Computed values

## LiAgSn2F10·2H2O (001) [P1]
r²SCAN results
surface energy: 0.21 J/m²